First-principles data

a-InGaZnO (In:Ga:Zn = 2:3:1), O atom (bonded to 2 In and 2 Ga; to 1 In and 2 Ga without the defect; 2.42 Å from the defect) at an O vacancy with one H 5.5 Å away (charge +1; as H on metal; the missing O was bonded to 1 In and 2 Ga; the metals nearest to the vacant site are Ga at 1.8 Å, Ga at 2.1 Å, In at 2.3 Å, Ga at 2.8 Å and Ga at 3.3 Å) by r²SCAN (remark: not checked against measurements; a learned potential made the glass; without the cell's charged background, about 0.2 eV higher per unit of positive charge; with the core hole its sign may differ) => initial-state O 1s binding-energy shift (relative to its element's mean in the defect-free film) 0.12 eV, initial-state O 1s binding-energy shift (relative to the same atom without the defect) -0.16 eV
polar orthorhombic (Pca21) ZrO2 with Nd on 6.25% of the cation sites and compensating vacancies on 1.56% of the O sites, (111) film at +2% biaxial strain, one quasi-random Zr30Nd2O63 cell by LDA (remark: not checked against measurements) => lattice constant a 5.269 Å, lattice constant b 5.080 Å, lattice constant c 5.101 Å
Aurivillius-phase SrBi2Ta2O9 in Cmc21, interstitial N by HSE => distance from the N atom to its nearest neighbour, O (charge +5) 1.22 Å, distance from the N atom to its nearest neighbour, O (charge +3) 1.23 Å, distance from the N atom to its nearest neighbour, O (charge 0) 1.33 Å, distance from the N atom to its nearest neighbour, O (charge -1) 1.44 Å, distance from the N atom to its nearest neighbour, Ta (charge -3) 2.07 Å
gaseous Mo(tBu)Cl5, name: (tert-butyl)pentachloromolybdenum by binary-encounter-Bethe (BEB) theory on G0W0 levels//ωB97X-D3(BJ) (remark: not checked against measurements) => electron-impact ionization rate coefficient (Maxwellian electrons, kT = 2 eV) 8.5e-16 m³/s, electron-impact ionization rate coefficient (Maxwellian electrons, kT = 3 eV) 7.3e-15 m³/s, electron-impact ionization rate coefficient (Maxwellian electrons, kT = 5 eV) 4.9e-14 m³/s, electron-impact ionization rate coefficient (Maxwellian electrons, kT = 10 eV) 2.5e-13 m³/s
orthorhombic HfO2 in Pca21, C incorporated on the O sublattice, oxygen site having 4 hafnium neighbours, mean distance 2.18 Å, excess of spin-up over spin-down worth 1 μB at charge +3 and 0 μB at charge +2 by HSE (remark: it has rearranged away from the named sites) => mass-weighted displacement ΔQ between the charge states (+3/+2) 2.96 amu^½ Å, largest displacement of an atom between the charge states (+3/+2) 0.17 Å
4H-SiC, O incorporated on the C sublattice adjacent to N incorporated on the C sublattice, polytype 4H, defect charge -1, local symmetry C1 by RPBE at r²SCAN's lattice => mean distance from O to 2 Si neighbours (for the defect's O) 1.673 Å, mean distance from N to 3 Si neighbours (for the defect's N) 1.776 Å
amorphous InGaO_x (In/Ga = 2/1), O atom (bonded to 4 In; 3.38 Å from the defect) at interstitial H (charge +1; as a hydroxyl; nearest metals In at 2.3 Å, In at 2.6 Å, In at 2.7 Å, In at 2.7 Å and Ga at 3.0 Å) by r²SCAN (remark: not checked against measurements; a learned potential made the glass; without the cell's charged background, about 0.2 eV higher per unit of positive charge; with the core hole its sign may differ) => initial-state O 1s binding-energy shift (relative to its element's mean in the defect-free film) 0.05 eV, initial-state O 1s binding-energy shift (relative to the same atom without the defect) 0.07 eV
monoclinic ordered Ga0.125Al0.875N in Cm, Nb incorporated on the Ga sublattice, ordered phase of the alloy by G0W0 from r²SCAN + r²SCAN relaxation energies (remark: less sure for a partly filled d or f shell; the host's gap may be too narrow; not converged with the cell's size; not checked against measurements) => transition level above valence band (+2/+1) 3.04 eV